Calculations on the H interstitial at the a-SiO2/a-InGaZnO4 interface, structural model 2 (distance to interface 2 = 2.0 Å, in a-SiO2, CN(O) = 1 at q = +1, CN(Ga) = 1 and CN(In) = 1 at q = -1) with r2SCAN meta-GGA (remark: one site in one model; one charge is only metastable; its depth differs with its charge; the same calculation in HSE06 missed its lab check) yield a (+1/-1) charge transition level above the a-InGaZnO4 VBM of 2.51 eV.